First-principles data

[r2SCAN+rVV10] clean Cu(111), butylsilane adsorbed, A = 0.88 nm² per cell: d(Si_ads–Cu_surf), shortest = 2.36 Å, d(H_ads–Cu_surf), shortest = 1.60 Å, max. Δd/d_0 of the molecule's Si-H bonds on adsorption = 14 %, q_Bader of the adsorbed molecule = -0.08 e